When a freestanding sheet of BiSb$_3$Se$_3$Te$_3$ (+2.4% biaxial strain in its plane) is calculated with HSE06@PBE (remark: doubtful), the ionization potential (IP) is 5.3 eV.

We ran HSE06@PBE on a freestanding sheet of HfZr$_2$S$_6$ (+3% uniaxial strain in its plane, at right angles to a shortest lattice vector) and found that its ionization potential (IP) is 6.9 eV.

We ran DFT (PBE) on a freestanding sheet of CdTiCl$_6$ and found that its ionization potential (IP) is 7.9 eV.

When a freestanding sheet of InI is calculated with DFT (PBE), the ionization potential (IP) is 4.9 eV.

When a freestanding sheet of ScTeCl is calculated with DFT (PBEsol), the ionization potential (IP) is 6.9 eV.

When a freestanding sheet of Sb$_2$Se$_3$ (+4% uniaxial strain along a shortest lattice vector, other dimensions held) is calculated with DFT (PBEsol), the ionization potential (IP) is 5.3 eV.

When a sheet of MnCdCl4 is calculated with DFT (PBE), the ionization potential (IP) is 6.3 eV.

When a freestanding sheet of ZrNCl (+1.2% biaxial strain in its plane) is calculated with HSE06@PBE, the ionization potential (IP) is 7.2 eV.

We ran r2SCAN+D3(BJ) on a freestanding sheet of ordered AlTe$_{0.5}$Se$_{0.5}$ (remark: doubtful) and found that its ionization potential (IP) is 5.8 eV.

When a freestanding sheet of ZrSnS$_4$ (-1% biaxial strain in its plane) is calculated with DFT (PBEsol), the ionization potential (IP) is 6.5 eV.

When a freestanding sheet of InSe (+1.5% biaxial strain in its plane) is calculated with DFT (PBE), the ionization potential (IP) is 5.9 eV.

We ran PW91 on a freestanding sheet of ZrAsBr (-1.2% uniaxial strain in its plane, at right angles to a shortest lattice vector) (remark: doubtful) and found that its ionization potential (IP) is 5.2 eV.

We ran DFT (PBEsol) on a freestanding sheet of ordered Sn$_{0.5}$Ge$_{0.5}$Sb$_2$Te$_4$ (+1% biaxial strain in its plane) and found that its ionization potential (IP) is 4.7 eV.

We ran DFT (PBEsol) on a freestanding sheet of GeC and found that its ionization potential (IP) is 4.9 eV.

When a freestanding sheet of ordered W$_{0.5}$Mo$_{0.5}$S$_2$ is calculated with HSE06@PBE, the ionization potential (IP) is 6.0 eV.

When a freestanding sheet of BiInSe$_3$ (+3.6% uniaxial strain in its plane, at right angles to a shortest lattice vector) is calculated with DFT-LDA, the ionization potential (IP) is 6.1 eV.

When a freestanding sheet of PTeAsSe$_2$ is calculated with HSE06 hybrid DFT (remark: doubtful: the k-points may have missed a band edge, or a crossing of bands), the ionization potential (IP) is 5.0 eV.

We ran DFT (PBE) on a freestanding sheet of ordered W$_{0.5}$Mo$_{0.5}$SSe (+2.25% biaxial strain in its plane) and found that its ionization potential (IP) is 5.5 eV.

We ran DFT (PBE) on a freestanding sheet of ordered HfSe$_{1.5}$S$_{0.5}$ (-1.6% uniaxial strain along a shortest lattice vector) and found that its ionization potential (IP) is 5.5 eV.

We ran HSE06@PBE on a freestanding sheet of Bi$_3$SbTe$_6$ (+0.8% biaxial strain in its plane) and found that its ionization potential (IP) is 5.5 eV.

We ran rev-vdW-DF2 on a sheet of Ge2SSe (+2% uniaxial strain along a shortest lattice vector) and found that its ionization potential (IP) is 4.7 eV.

We ran DFT (PBE) on a freestanding sheet of ordered BiSbSe$_{0.5}$S$_{1.5}$Te and found that its ionization potential (IP) is 5.8 eV.

When a freestanding sheet of CPH$_6$F is calculated with TPSS (remark: doubtful), the ionization potential (IP) is 6.7 eV.

We ran DFT (PBEsol) on a freestanding sheet of ordered MoS$_{1.5}$Se$_{0.5}$ (remark: doubtful) and found that its ionization potential (IP) is 5.6 eV.